Computed values

crystal	case	functional	remark	core-level Zn 2p binding-energy shift (relative to its element's mean in the defect-free film, mean over 6 sites where that is Zn) [eV]	core-level Zn 2p binding-energy shift (relative to its element's mean in the defect-free film, lowest of 6 sites where that is Zn) [eV]	core-level Zn 2p binding-energy shift (relative to its element's mean in the defect-free film, highest of 6 sites where that is Zn) [eV]
a-InGaZnO4 (cooling rate 3 K/ps)	metal with a share of the trapped electrons at an O vacancy holding one H (charge -1; with two electrons trapped on metals)	r2SCAN ΔSCF	not checked against measurements; a learned potential made the glass; without the cell's charged background, about 0.2 eV higher per unit of positive charge; most sites may ionize in a larger cell; most sites are probably less stable than at charge +1	-0.14	-0.42	0.09